DFT results

Task: estimate the GGA-PBEsol result for the (11-20) surface of AgGaO2 (space group P3m1) (9.4 Å film).
Answer: E_surf 0.15 J m-2

Q: What does r²SCAN give for the (010) surface plane of PbSO3 (space group P2_1/m) (d_slab = 10.6 Å)?
A: The E_surf is 0.41 J m-2.

Task: estimate the r²SCAN result for the (010) surface plane of Ga3AlP2As2 (space group Cm) (d_slab = 3.9 Å) (remark: doubtful: it includes the strain energy of another functional's geometry).
Answer: E_surf 0.65 J m-2

Task: estimate the PET-OMAD-S (machine-learned potential) result for the (001) surface plane of Cu (d_slab = 3.6 Å).
Answer: E_surf 1.90 J m-2
When Cu (Fm-3m) is measured, the mean surface energy is 1.65 J/m².